crystal; space group; case; theory; calculated band gap [eV]; experiment
Sc2SnS4; #166; on the lattice of Sc2GeS4; HSE06+D3(BJ); 0.00; -
BN; F-43m; -; GW (G₀W₀@PBE); 6.03; band gap 6.0 eV (cubic)
ZnBi2TiO6; #146; -; revPBE0; 4.82; -
ordered AlAs0.625Sb0.375; #160; -; optPBE-vdW; 0.63; -